Relaxed structures from a DFT study of Sn on Cd's site at the Te core of the 30° Shockley partial in CdTe (F-43m)

They can include metastable forms and reference structures, such as a clean host or a free molecule. Learned potentials proposed many of the starting structures, and made any amorphous part.

The defect in the dipole's cell (Cd287SnTe288), relaxed in r2SCAN:
576
Lattice="24.8616 -22.7179 1.0841 23.4425 22.7179 -1.3517 0 0 18.5481" pbc="T T T"
Cd 33.184 11.871 -0.671
Te 30.525 10.883 -0.555
Cd 17.097 11.763 -0.551
Te 17.126 14.625 -0.553
Te 19.828 7.052 -0.484
Te 27.895 7.084 -0.455
Cd 30.549 8.06 -0.531
Te 22.485 10.842 -0.489
Cd 25.161 11.797 -0.491
Te 25.176 14.635 -0.468
Cd 19.819 15.553 -0.476
Cd 27.855 15.604 -0.512
Cd 27.967 4.254 -0.355
Cd 22.501 7.997 -0.445
Te 19.878 18.404 -0.396
Te 27.896 18.436 -0.427
Cd 22.576 19.367 -0.379
Te 30.882 -0.514 -0.124
Cd 25.524 0.463 -0.126
Cd 33.491 0.512 -0.125
Cd 17.436 0.362 -0.045
Te 20.362 -4.257 0.143
Te 28.429 -4.27 0.073
Cd 31.105 -3.354 0.112
Cd 23.02 -3.316 0.071
Te 36.62 -4.217 0.205
Te 17.771 -8.042 0.349
Cd 36.6 -7.103 0.324
Cd 15.053 -3.267 0.357
Cd 12.417 -7.071 0.614
Cd 39.33 -3.391 0.605
Te 9.741 -8.035 0.726
Te 12.399 -4.277 0.701
Te 47.583 -0.506 0.844
Cd 7.137 -3.3 0.851
Te 39.589 -0.511 0.9
Cd 44.939 0.462 0.907
Te 7.237 -0.472 0.978
Cd 4.605 0.484 1.079
Te 4.831 3.32 1.313
Cd 7.555 4.223 1.275
Cd 39.951 4.375 1.317
Te 7.665 7.083 1.405
Te 39.931 7.176 1.401
Cd 10.381 7.969 1.534
Cd 37.233 0.755 1.563
Te 37.251 3.509 1.634
Cd 34.542 8.13 1.622
Te 34.537 10.938 1.638
Cd 13.071 11.779 1.645
Te 15.796 7.036 1.743
Te 31.907 7.112 1.784
Cd 18.466 7.987 1.827
Te 18.457 10.842 1.775
Te 26.512 10.863 1.827
Cd 21.139 11.777 1.828
Cd 29.181 11.832 1.769
Te 21.16 14.625 1.843
Te 29.189 14.659 1.801
Te 13.427 3.069 1.866
Cd 15.989 4.176 1.92
Cd 31.941 4.293 1.868
Te 23.872 7.076 1.88
Cd 26.537 8.028 1.862
Cd 23.845 15.579 1.854
Te 23.896 18.419 1.934
Cd 26.584 19.394 1.9
Te 21.29 3.299 1.958
Te 29.319 3.289 1.971
Cd 23.951 4.236 1.98
Te 26.881 -0.495 2.201
Te 34.873 -0.508 2.206
Cd 13.805 0.237 2.173
Cd 21.511 0.469 2.194
Cd 29.527 0.464 2.179
Te 18.875 -0.494 2.272
Cd 24.388 -18.451 2.429
Te 24.387 -4.261 2.393
Te 32.497 -4.272 2.445
Cd 27.054 -3.329 2.379
Te 21.704 -19.428 2.506
Te 24.472 -15.615 2.515
Cd 27.161 -14.666 2.482
Te 27.178 -11.822 2.514
Cd 29.866 -10.894 2.528
Te 21.787 -8.033 2.546
Te 29.854 -8.043 2.493
Cd 24.458 -7.095 2.484
Cd 35.186 -3.378 2.487
Cd 19.013 -3.317 2.47
Cd 19.178 -14.621 2.613
Te 35.248 -11.877 2.616
Cd 21.826 -10.86 2.561
Cd 32.54 -7.135 2.55
Te 16.378 -4.299 2.646
Te 19.15 -11.805 2.663
Te 37.946 -8.062 2.656
Cd 16.425 -7.107 2.678
Cd 13.776 -10.851 2.844
Cd 40.643 -7.164 2.849
Te 13.755 -8.043 2.913
Te 40.696 -4.295 2.921
Cd 43.411 -3.375 3.009
Cd 8.421 -7.081 3.057
Te 8.457 -4.265 3.146
Cd 11.141 -3.273 3.06
Te 43.587 -0.524 3.214
Cd 8.633 0.529 3.247
Cd 40.979 0.509 3.225
Te 11.247 -0.474 3.335
Te 3.261 -0.483 3.387
Cd 0.616 0.473 3.439
Te 9.007 3.349 3.574
Te 41.178 3.312 3.619
Cd 38.592 8.118 3.732
Cd 11.81 4.139 3.902
Te 11.721 7.015 3.869
Te 35.906 7.21 3.931
Cd 35.855 4.417 3.964
Cd 14.411 7.941 4.049
Te 14.412 10.818 3.974
Cd 33.186 11.867 3.968
Cd 30.55 8.059 4.106
Te 30.526 10.882 4.082
Cd 17.095 11.756 4.09
Cd 25.168 11.806 4.148
Te 17.125 14.619 4.086
Cd 27.861 15.614 4.126
Te 33.288 3.315 4.195
Te 19.841 7.074 4.161
Te 27.896 7.085 4.182
Cd 22.513 8.013 4.196
Te 22.492 10.855 4.151
Te 25.182 14.643 4.169
Cd 19.818 15.55 4.163
Te 19.877 18.401 4.241
Te 27.908 18.445 4.205
Te 17.34 3.271 4.276
Te 25.319 3.295 4.313
Cd 19.986 4.232 4.308
Cd 27.968 4.254 4.282
Cd 22.575 19.365 4.259
Te 22.881 -0.485 4.519
Te 30.879 -0.513 4.513
Cd 25.528 0.467 4.508
Cd 33.488 0.511 4.512
Cd 17.586 0.453 4.624
Te 25.694 -19.411 4.743
Cd 28.388 -18.45 4.722
Te 28.425 -4.268 4.708
Cd 31.102 -3.353 4.747
Cd 23.029 -3.315 4.708
Te 14.969 -0.55 4.674
Cd 20.422 -18.438 4.831
Te 28.495 -15.606 4.795
Cd 23.152 -14.652 4.837
Cd 31.202 -14.69 4.812
Te 31.217 -11.833 4.845
Cd 25.834 -10.877 4.83
Te 25.809 -8.038 4.805
Cd 28.487 -7.113 4.803
Te 20.375 -4.266 4.786
Te 36.618 -4.22 4.841
Te 20.47 -15.611 4.924
Te 23.154 -11.819 4.877
Cd 33.916 -10.93 4.935
Te 33.916 -8.058 4.875
Cd 20.436 -7.09 4.869
Cd 17.807 -10.865 4.991
Te 17.775 -8.051 4.992
Cd 36.598 -7.107 4.959
Cd 15.055 -3.338 4.99
Te 15.125 -11.791 5.15
Cd 39.327 -3.393 5.24
Cd 12.425 -7.097 5.256
Te 9.743 -8.039 5.369
Te 12.406 -4.295 5.368
Cd 7.151 -3.285 5.467
Te 39.586 -0.512 5.535
Te 47.576 -0.507 5.48
Cd 44.933 0.462 5.544
Te 7.269 -0.45 5.563
Cd 4.627 0.496 5.698
Cd 12.475 0.287 5.858
Te 4.905 3.329 5.924
Cd 7.648 4.23 5.91
Cd 39.946 4.377 5.95
Te 39.929 7.177 6.039
Te 7.671 7.087 6.05
Cd 37.231 0.755 6.198
Cd 10.395 7.936 6.206
Te 13.057 3.142 6.26
Te 37.247 3.509 6.27
Cd 34.543 8.127 6.261
Te 34.539 10.935 6.277
Cd 13.066 11.779 6.278
Te 15.747 6.959 6.38
Te 31.906 7.112 6.422
Te 18.438 10.805 6.412
Cd 29.182 11.828 6.407
Te 29.183 14.655 6.438
Cd 15.758 4.059 6.495
Cd 31.941 4.293 6.507
Te 23.878 7.079 6.52
Cd 18.416 7.939 6.465
Cd 26.543 8.03 6.501
Te 26.513 10.864 6.465
Cd 21.118 11.759 6.467
Te 21.154 14.611 6.481
Cd 23.838 15.572 6.491
Cd 26.587 19.395 6.531
Te 21.331 3.291 6.642
Te 29.318 3.29 6.61
Cd 23.984 4.243 6.638
Te 23.899 18.415 6.568
Te 26.879 -0.494 6.84
Te 34.872 -0.509 6.842
Cd 21.552 0.459 6.842
Cd 29.525 0.465 6.817
Te 18.921 -0.495 6.944
Te 24.387 -4.258 7.034
Cd 27.055 -3.328 7.017
Te 21.702 -19.427 7.141
Cd 24.386 -18.448 7.064
Te 24.471 -15.612 7.148
Cd 27.159 -14.66 7.11
Te 27.176 -11.817 7.146
Te 29.853 -8.043 7.124
Cd 24.456 -7.092 7.121
Te 32.497 -4.272 7.078
Cd 35.186 -3.379 7.123
Cd 19.011 -3.321 7.101
Cd 21.823 -10.857 7.199
Cd 29.865 -10.894 7.155
Te 21.785 -8.03 7.189
Cd 32.54 -7.134 7.178
Cd 19.175 -14.619 7.251
Te 35.252 -11.9 7.259
Te 19.148 -11.804 7.304
Te 37.944 -8.063 7.292
Cd 16.433 -7.104 7.32
Te 16.382 -4.302 7.306
Cd 13.778 -10.853 7.484
Cd 40.641 -7.166 7.485
Te 13.763 -8.046 7.56
Te 40.693 -4.297 7.557
Cd 43.407 -3.377 7.644
Cd 8.412 -7.081 7.695
Cd 11.091 -3.228 7.682
Te 8.429 -4.267 7.78
Te 43.581 -0.527 7.849
Cd 8.648 0.419 7.89
Cd 40.973 0.508 7.86
Te 3.27 -0.479 8.001
Cd 0.622 0.475 8.064
Te 11.23 -0.5 8.194
Te 8.933 3.278 8.259
Te 41.169 3.311 8.253
Cd 38.593 8.119 8.373
Te 11.711 6.94 8.534
Cd 11.703 4.02 8.569
Cd 35.858 4.418 8.604
Te 35.908 7.211 8.57
Te 14.403 10.807 8.606
Cd 33.187 11.867 8.604
Cd 14.381 7.929 8.672
Cd 30.551 8.059 8.745
Te 30.527 10.882 8.721
Cd 17.086 11.746 8.721
Te 17.12 14.611 8.721
Te 17.212 3.222 8.847
Te 33.291 3.316 8.832
Te 19.819 7.05 8.791
Te 27.898 7.084 8.822
Cd 22.493 7.993 8.829
Te 22.481 10.839 8.786
Cd 25.157 11.796 8.784
Te 25.174 14.635 8.806
Cd 19.813 15.546 8.797
Cd 27.852 15.606 8.762
Te 27.896 18.438 8.842
Cd 19.862 4.2 8.907
Cd 27.978 4.255 8.928
Te 19.873 18.398 8.876
Cd 22.57 19.363 8.889
Te 14.865 -0.558 9.007
Te 25.332 3.291 8.968
Te 30.882 -0.513 9.149
Cd 33.491 0.512 9.149
Te 22.89 -0.489 9.18
Cd 25.537 0.462 9.156
Cd 28.416 -18.452 9.318
Te 28.428 -4.268 9.343
Cd 17.453 0.365 9.25
Te 25.712 -19.409 9.364
Te 28.487 -15.606 9.422
Cd 31.186 -14.678 9.44
Te 25.811 -8.035 9.44
Cd 28.489 -7.111 9.435
Te 20.371 -4.26 9.431
Cd 31.105 -3.352 9.382
Cd 23.028 -3.32 9.352
Cd 20.409 -18.438 9.459
Cd 23.151 -14.65 9.469
Te 23.155 -11.818 9.512
Te 31.213 -11.823 9.476
Cd 25.833 -10.873 9.463
Te 33.914 -8.047 9.506
Cd 20.436 -7.083 9.513
Te 36.619 -4.219 9.478
Te 20.47 -15.612 9.558
Cd 17.808 -10.86 9.634
Cd 33.911 -10.915 9.555
Te 17.775 -8.046 9.64
Cd 36.599 -7.106 9.595
Cd 15.049 -3.251 9.645
Te 15.127 -11.789 9.792
Cd 12.425 -7.079 9.895
Cd 39.328 -3.393 9.878
Te 9.746 -8.039 10
Te 12.404 -4.285 9.983
Cd 7.136 -3.288 10.113
Te 47.574 -0.509 10.102
Te 7.221 -0.455 10.216
Te 39.59 -0.513 10.176
Cd 44.931 0.46 10.174
Cd 4.586 0.495 10.339
Cd 7.579 4.252 10.541
Te 4.855 3.329 10.562
Cd 39.95 4.375 10.591
Te 7.647 7.106 10.682
Te 39.932 7.175 10.676
Cd 37.235 0.755 10.838
Cd 10.364 7.979 10.798
Te 13.114 3.174 10.941
Te 37.251 3.509 10.909
Cd 34.545 8.133 10.899
Te 34.539 10.941 10.916
Cd 13.069 11.777 10.912
Te 15.763 7.028 11.013
Te 18.443 10.825 11.048
Cd 29.177 11.828 11.043
Cd 15.775 4.161 11.104
Cd 31.949 4.295 11.146
Te 31.91 7.114 11.06
Cd 18.443 7.967 11.1
Cd 26.532 8.024 11.136
Te 26.508 10.859 11.101
Cd 21.125 11.766 11.102
Te 21.152 14.615 11.117
Te 29.184 14.656 11.073
Cd 23.836 15.572 11.127
Te 21.272 3.293 11.243
Te 23.865 7.072 11.154
Te 23.885 18.414 11.204
Cd 26.572 19.388 11.164
Cd 13.604 0.302 11.309
Te 29.328 3.288 11.252
Cd 23.935 4.234 11.262
Te 26.89 -0.498 11.482
Te 34.874 -0.507 11.479
Cd 21.513 0.466 11.475
Cd 29.534 0.463 11.457
Te 18.876 -0.49 11.567
Cd 24.368 -18.445 11.667
Cd 27.153 -14.654 11.738
Te 24.395 -4.265 11.672
Te 32.498 -4.268 11.715
Cd 27.061 -3.332 11.656
Te 21.69 -19.429 11.766
Te 24.467 -15.611 11.779
Te 27.175 -11.813 11.78
Cd 21.829 -10.862 11.838
Cd 29.861 -10.885 11.787
Te 21.792 -8.036 11.824
Te 29.852 -8.036 11.76
Cd 24.463 -7.098 11.762
Cd 32.539 -7.13 11.813
Cd 35.187 -3.377 11.76
Cd 19.013 -3.314 11.75
Cd 19.179 -14.624 11.889
Te 35.243 -11.87 11.885
Te 19.153 -11.809 11.941
Te 37.945 -8.063 11.928
Te 16.373 -4.282 11.933
Cd 16.424 -7.092 11.96
Cd 13.778 -10.847 12.124
Cd 40.643 -7.167 12.121
Te 13.758 -8.038 12.2
Te 40.696 -4.298 12.194
Cd 8.417 -7.085 12.325
Cd 43.411 -3.376 12.282
Cd 11.125 -3.277 12.327
Te 8.444 -4.268 12.41
Te 43.591 -0.526 12.488
Cd 8.564 0.528 12.513
Cd 40.983 0.508 12.499
Te 3.239 -0.489 12.638
Te 11.178 -0.469 12.625
Cd 0.595 0.468 12.7
Te 8.912 3.345 12.879
Te 41.18 3.311 12.892
Cd 38.595 8.118 13.009
Te 11.696 7.053 13.146
Cd 11.672 4.19 13.152
Cd 35.861 4.418 13.242
Te 35.909 7.212 13.207
Te 14.407 10.825 13.249
Cd 33.186 11.876 13.242
Cd 14.398 7.95 13.322
Te 19.821 7.061 13.432
Cd 30.549 8.061 13.38
Te 22.481 10.842 13.423
Te 30.527 10.885 13.356
Cd 17.093 11.755 13.364
Cd 25.157 11.794 13.421
Te 17.123 14.618 13.36
Te 25.171 14.632 13.442
Cd 19.816 15.548 13.437
Cd 27.849 15.6 13.399
Te 17.199 3.281 13.476
Te 33.294 3.315 13.473
Cd 19.874 4.213 13.546
Te 27.896 7.084 13.455
Cd 22.497 7.997 13.469
Te 19.876 18.4 13.516
Te 27.881 18.431 13.476
Cd 22.573 19.364 13.533
Te 25.319 3.291 13.584
Cd 27.967 4.254 13.557
Te 14.891 -0.487 13.83
Te 22.882 -0.489 13.798
Te 30.885 -0.514 13.791
Cd 25.529 0.463 13.785
Cd 33.494 0.512 13.788
Cd 28.321 -18.433 13.92
Cd 17.523 0.469 13.884
Te 25.645 -19.413 13.988
Te 28.43 -4.27 13.985
Cd 31.106 -3.354 14.022
Cd 23.033 -3.318 13.984
Cd 20.424 -18.441 14.102
Te 28.476 -15.594 14.055
Cd 23.156 -14.656 14.109
Cd 31.174 -14.656 14.076
Te 31.207 -11.807 14.112
Cd 25.839 -10.88 14.106
Te 25.814 -8.041 14.082
Te 33.914 -8.038 14.143
Cd 20.441 -7.092 14.145
Cd 28.492 -7.114 14.078
Te 20.379 -4.268 14.062
Te 36.621 -4.215 14.114
Te 20.474 -15.615 14.198
Te 23.159 -11.823 14.152
Cd 33.907 -10.905 14.194
Cd 36.601 -7.102 14.23
Cd 15.021 -3.272 14.245
Cd 17.81 -10.864 14.267
Te 17.779 -8.049 14.266
Te 15.128 -11.791 14.427
Cd 12.421 -7.071 14.534
Cd 39.33 -3.391 14.513
Te 9.742 -8.028 14.641
Te 12.389 -4.265 14.651
Cd 7.123 -3.317 14.733
Te 7.205 -0.486 14.809
Te 39.592 -0.511 14.811
Te 47.58 -0.509 14.757
Cd 44.937 0.46 14.819
Cd 4.577 0.484 14.964
Cd 12.458 0.316 15.129
Cd 7.416 4.277 15.093
Te 4.736 3.322 15.155
Cd 39.955 4.375 15.228
Te 7.633 7.116 15.313
Te 39.934 7.175 15.313
Cd 10.349 7.995 15.449
Cd 37.236 0.756 15.475
Te 12.996 3.212 15.5
Te 37.255 3.51 15.547
Cd 34.542 8.132 15.534
Te 34.538 10.94 15.55
Cd 13.066 11.787 15.554
Te 15.748 6.976 15.651
Te 31.907 7.114 15.695
Cd 18.424 7.945 15.742
Te 18.438 10.809 15.687
Te 26.512 10.862 15.737
Cd 21.12 11.759 15.74
Cd 29.181 11.831 15.679
Te 29.185 14.658 15.71
Cd 15.743 4.086 15.783
Cd 31.941 4.294 15.78
Te 23.873 7.075 15.79
Cd 26.539 8.028 15.773
Te 21.153 14.61 15.755
Cd 23.837 15.571 15.766
Te 23.894 18.414 15.845
Cd 26.583 19.39 15.811
Te 21.294 3.291 15.865
Te 29.319 3.289 15.882
Cd 23.953 4.237 15.891
Te 26.881 -0.496 16.116
Te 34.877 -0.507 16.118
Cd 21.525 0.462 16.102
Cd 29.527 0.464 16.092
Te 18.889 -0.488 16.186
Cd 24.383 -18.45 16.336
Te 24.39 -4.262 16.31
Cd 27.058 -3.33 16.293
Te 21.699 -19.429 16.415
Te 24.47 -15.615 16.423
Cd 27.158 -14.665 16.387
Te 27.179 -11.821 16.424
Cd 29.865 -10.89 16.437
Te 29.855 -8.04 16.403
Cd 24.461 -7.096 16.398
Te 32.5 -4.269 16.355
Cd 35.189 -3.378 16.398
Cd 18.998 -3.315 16.362
Cd 19.181 -14.622 16.526
Te 35.238 -11.854 16.527
Cd 21.83 -10.861 16.476
Te 21.79 -8.035 16.464
Cd 32.541 -7.131 16.455
Te 16.364 -4.283 16.545
Te 19.153 -11.807 16.577
Te 37.945 -8.055 16.566
Cd 16.427 -7.087 16.58
Cd 13.777 -10.846 16.756
Te 13.76 -8.038 16.83
Cd 40.643 -7.161 16.759
Te 40.696 -4.293 16.832
Cd 43.411 -3.374 16.92
Cd 8.414 -7.068 16.969
Cd 11.083 -3.178 16.97
Te 8.428 -4.253 17.052
Te 43.588 -0.524 17.128
Cd 8.564 0.379 17.133
Cd 40.98 0.509 17.137
Te 3.27 -0.487 17.293
Cd 0.622 0.47 17.348
Te 8.615 3.233 17.399
Te 11.189 -0.437 17.462
Te 41.179 3.311 17.531
Cd 38.594 8.119 17.643
Te 11.721 7.031 17.76
Te 35.908 7.212 17.842
Cd 35.858 4.418 17.877
Te 14.413 10.83 17.883
Sn 11.565 3.954 18.012
Cd 14.419 7.956 17.953
Te 17.237 3.226 18.101
Te 33.291 3.316 18.106
Te 25.319 3.292 18.221
Cd 19.885 4.199 18.159
Te 14.849 -0.572 18.293
Te 22.875 -0.485 18.438
Te 25.687 -19.413 18.649
Cd 28.385 -18.454 18.622
Cd 20.423 -18.441 18.743
Te 28.483 -15.609 18.705
Cd 31.18 -14.677 18.732
Cd 25.839 -10.88 18.744
Te 25.813 -8.041 18.718
Cd 28.491 -7.114 18.717
Te 20.474 -15.614 18.836
Cd 23.157 -14.656 18.75
Te 23.159 -11.823 18.79
Te 31.212 -11.822 18.759
Cd 33.907 -10.908 18.844
Te 33.914 -8.042 18.786
Cd 20.433 -7.081 18.781
Cd 17.807 -10.857 18.901
Te 15.127 -11.789 19.061
